Computed values

| crystal | case | functional | remark | activation barrier from the adsorbed state [eV] | transition-state energy referenced to the reactants at infinite separation [eV] |
|---|---|---|---|---|---|
| aminated (001) surface of monoclinic HfO2 with bridging NH2 and OH densities of 3.8 and 3.8 nm⁻², respectively | reaction Ru(EtCp)2 → Ru(EtCp)* + EtCp* (Ru(EtCp)2 = bis(ethylcyclopentadienyl)ruthenium), 1.06 nm² cell | optB88-vdW//r2SCAN+rVV10 | r2SCAN+rVV10 missed its lab check on barriers; a lower path may exist; crowded by its periodic images; the slab has a lower form | 3.17 | 2.04 |